DFT results

With PBEsol on HSE06 geometries, we obtain for Br on O's site in β-Ga2O3 (C2/m) (charge +2, spin 1/2, on the O site with 3 Ga at a mean 1.91 Å, about C1 symmetry, nucleus: Ga with 5 O at 1.90 to 2.07 Å and 1 Br at 2.49 Å, 3.83 Å from the atom with the most spin) (remark: this charge is never the stable one; the isotropic part lacks core polarization) an isotropic ⁶⁹Ga hyperfine coupling a of -8.04 MHz and an axial ⁶⁹Ga hyperfine coupling b (A∥ = a + 2b) of 0.24 MHz.